Crystal & Space group & Functional & Result \\
\hline
Ba1 Cu1 S2 & P4/nmm, No. 129 & r2SCAN & interband ε2 (3 eV) 1.6; interband ε2 (5 eV) 8.4 \\
Al3 Pd1 Sc4 & P4/mmm, No. 123 & r2SCAN & interband ε2 (3 eV) 12; interband ε2 (5 eV) 8.5 \\
Mg6 Pd1 Sn2 & P-62m, No. 189 & r2SCAN & interband ε2 (0.5 eV) 59; interband ε2 (0.75 eV) 28; interband ε2 (1 eV) 17; interband ε2 (1.25 eV) 26; interband ε2 (1.5 eV) 28; interband ε2 (2 eV) 35 \\
Co5 Fe2 Ti1 & I4/mmm, No. 139 & r2SCAN & interband ε2 (0.5 eV) 49; interband ε2 (0.75 eV) 29; interband ε2 (1 eV) 33; interband ε2 (1.25 eV) 26; interband ε2 (1.5 eV) 23; interband ε2 (2 eV) 25 \\
Nb2 Ta3 Ti2 & C2/m, No. 12 & r2SCAN & interband ε2 (0.5 eV) 142; interband ε2 (0.75 eV) 63; interband ε2 (1 eV) 37; interband ε2 (1.25 eV) 22; interband ε2 (1.5 eV) 15; interband ε2 (2 eV) 10 \\
N1 Rh1 V3 & Pm-3m, No. 221 & r2SCAN & interband ε2 (3 eV) 20; interband ε2 (5 eV) 9.0 \\
NbCuP2 & Pnma & r2SCAN & interband ε2 (3 eV) 16; interband ε2 (5 eV) 13 \\
Ag4 Ca3 Si2 & C2/m, No. 12 & r2SCAN & interband ε2 (0.5 eV) 54; interband ε2 (0.75 eV) 30; interband ε2 (1 eV) 24; interband ε2 (1.25 eV) 18; interband ε2 (1.5 eV) 18; interband ε2 (2 eV) 20 \\
Ag2 Mg9 Sr1 & I4$_1$/amd, No. 141 & r2SCAN & interband ε2 (3 eV) 5.3; interband ε2 (5 eV) 1.3 \\
LaIrAl4 & Cmcm & r2SCAN & interband ε2 (3 eV) 14; interband ε2 (5 eV) 8.0 \\
ZrIrAl & Pnma & r2SCAN & interband ε2 (3 eV) 19; interband ε2 (5 eV) 10 \\
BaSr4Nb5O15 & P4/mmm & r2SCAN & interband ε2 (0.5 eV) 1.2; interband ε2 (0.75 eV) 0.32; interband ε2 (1 eV) 0.13; interband ε2 (1.25 eV) 0.07; interband ε2 (1.5 eV) 0.03; interband ε2 (2 eV) 0.01 \\
Fe6 Ga1 & R-3m, No. 166 & r2SCAN & interband ε2 (0.5 eV) 58; interband ε2 (0.75 eV) 40; interband ε2 (1 eV) 32; interband ε2 (1.25 eV) 25; interband ε2 (1.5 eV) 21; interband ε2 (2 eV) 18 \\
As1 Cr1 La1 O1 & P4/nmm, No. 129 & r2SCAN & interband ε2 (0.5 eV) 11; interband ε2 (0.75 eV) 17; interband ε2 (1 eV) 3.8; interband ε2 (1.25 eV) 2.3; interband ε2 (1.5 eV) 1.8; interband ε2 (2 eV) 4.9 \\
Hf1 S8 Sc6 & Fm-3m, No. 225 & r2SCAN & interband ε2 (3 eV) 0.92; interband ε2 (5 eV) 5.5 \\
B2 Mg2 Rh5 Zn1 & P4/mbm, No. 127 & r2SCAN & interband ε2 (0.5 eV) 44; interband ε2 (0.75 eV) 38; interband ε2 (1 eV) 25; interband ε2 (1.25 eV) 20; interband ε2 (1.5 eV) 20; interband ε2 (2 eV) 14 \\
Ga2 In1 Sn1 & Cmcm, No. 63 & r2SCAN & interband ε2 (0.5 eV) 138; interband ε2 (0.75 eV) 146; interband ε2 (1 eV) 103; interband ε2 (1.25 eV) 72; interband ε2 (1.5 eV) 57; interband ε2 (2 eV) 28 \\
Ag3 Zr1 & Pmmn, No. 59 & r2SCAN & interband ε2 (3 eV) 8.7; interband ε2 (5 eV) 8.7 \\
Ba1 In3 Zn1 & I4mm, No. 107 & r2SCAN & interband ε2 (3 eV) 14; interband ε2 (5 eV) 4.2 \\
Cu1 Ga1 Pd1 & C2/m, No. 12 & r2SCAN & interband ε2 (3 eV) 8.7; interband ε2 (5 eV) 7.6 \\
Ni3Rh2B2 & C2/m & r2SCAN & interband ε2 (0.5 eV) 96; interband ε2 (0.75 eV) 75; interband ε2 (1 eV) 52; interband ε2 (1.25 eV) 37; interband ε2 (1.5 eV) 28; interband ε2 (2 eV) 20 \\
Mo6 Nb5 Ti1 & Immm, No. 71 & r2SCAN & interband ε2 (3 eV) 21; interband ε2 (5 eV) 20 \\
Au3 Cu1 Sn4 Sr2 & P-4m2, No. 115 & r2SCAN & interband ε2 (3 eV) 14; interband ε2 (5 eV) 5.5 \\
Ag1 Al2 La1 Pd1 & P4/nmm, No. 129 & r2SCAN & interband ε2 (0.5 eV) 89; interband ε2 (0.75 eV) 47; interband ε2 (1 eV) 28; interband ε2 (1.25 eV) 19; interband ε2 (1.5 eV) 17; interband ε2 (2 eV) 12 \\
Al3 Ni1 Sn2 Y3 & P-62m, No. 189 & r2SCAN & interband ε2 (0.5 eV) 19; interband ε2 (0.75 eV) 13; interband ε2 (1 eV) 17; interband ε2 (1.25 eV) 20; interband ε2 (1.5 eV) 27; interband ε2 (2 eV) 19 \\
C2 N1 O3 Zr6 & C2/m, No. 12 & r2SCAN & interband ε2 (0.5 eV) 53; interband ε2 (0.75 eV) 26; interband ε2 (1 eV) 11; interband ε2 (1.25 eV) 6.8; interband ε2 (1.5 eV) 7.6; interband ε2 (2 eV) 14 \\
B6 Nb3 Ti2 & Cmmm, No. 65 & r2SCAN & interband ε2 (3 eV) 16; interband ε2 (5 eV) 12 \\
Au8 Y1 & I4/mmm, No. 139 & r2SCAN & interband ε2 (0.5 eV) 135; interband ε2 (0.75 eV) 67; interband ε2 (1 eV) 40; interband ε2 (1.25 eV) 32; interband ε2 (1.5 eV) 19; interband ε2 (2 eV) 8.6 \\
Al1 Mg5 & P1, No. 1 & r2SCAN & interband ε2 (3 eV) 3.1; interband ε2 (5 eV) 0.60 \\
Ca1 Ge2 Ir1 Ru1 & I-4m2, No. 119 & r2SCAN & interband ε2 (0.5 eV) 22; interband ε2 (0.75 eV) 15; interband ε2 (1 eV) 13; interband ε2 (1.25 eV) 18; interband ε2 (1.5 eV) 16; interband ε2 (2 eV) 17 \\
Co2 Pt1 Sc3 & P4/mmm, No. 123 & r2SCAN & interband ε2 (0.5 eV) 16; interband ε2 (0.75 eV) 18; interband ε2 (1 eV) 19; interband ε2 (1.25 eV) 18; interband ε2 (1.5 eV) 15; interband ε2 (2 eV) 15 \\
Ta3ZnC2 & P63/mmc & r2SCAN & interband ε2 (3 eV) 16; interband ε2 (5 eV) 7.4 \\